Computed values

At the hybrid DFT (HSE06) level, an antimony-on-nitrogen substitution ($\mathrm{Sb_{N}}$) in aluminium nitride (charge +1, spin 1/2, about C3v symmetry, nucleus: Al with 4 N at 1.88 to 1.89 Å, 4.56 Å from the atom with the most spin, mean of 6 alike) shows an aluminum-27 nuclear quadrupole coupling eQV_zz/h of 0.93 MHz, an EFG asymmetry parameter η of 0.74 and a spin-up minus spin-down electron count in the atom's Voronoi cell of 0.002 electrons. According to PBEsol on HSE06 geometries, La on Al's site next to Y on Al's site in alpha-Al2O3 (R-3c) (charge +1, spin 1/2, about C1 symmetry, nucleus: Al with 6 O at 1.84 to 1.97 Å, 1.87 Å from the atom with the most spin) has an aluminum-27 nuclear quadrupole coupling eQV_zz/h of 2.33 MHz and a spin-up minus spin-down electron count in the atom's Voronoi cell of -0.003 electrons.